C18H12N4 (P-1), at 1 GPa by HISS => average electron effective mass 1.21 m0